Calculated properties

With r2SCANh, we obtain for orthorhombic titanium dioxide (TiO2) (Pbcn) an electronic dielectric constant of 6.29, a wavenumber of the lowest optical phonon at the Γ point of 51 cm-1 and a top of the phonon spectrum at Γ with the LO–TO correction applied of 852 cm-1. Experiment gives TiO2 (rutile, P42/mnm) an electronic permittivity of 7.37 (weighted mean over directions).

Calculations on MnAlNbO5 (P-1) with HSE06, on the structure from r2SCAN+U yield an electronic dielectric constant of 3.88.

With r2SCANh, we obtain for tetragonal CF2HfN2 (P4/mmm) an electronic dielectric constant of 3.27, a wavenumber of the lowest optical phonon at the Γ point of 89 cm-1 and a top of the phonon spectrum at Γ with the LO–TO correction applied of 2322 cm-1.

With DFT-r2SCAN, we obtain for orthorhombic Ge2NiO36Sr18Ti6 (Fmmm) an electronic dielectric constant of 4.69, a wavenumber of the lowest optical phonon at the Γ point of 58 cm-1, a top of the phonon spectrum at Γ with the LO–TO correction applied of 826 cm-1, a Δn(0) of 3.47 and a lowest polar phonon frequency of 108 cm-1.